DFT results

| formula | symmetry | theory | remark | computed band gap [eV] |
|---|---|---|---|---|
| LiPtF6 | No. 148 | AM05 | - | 0.00 |
| LiHgSi12 | No. 191 | GGA-PBEsol | doubtful: it relaxed to a cell whose proportions differ from the given one's by over 8% | 0.00 |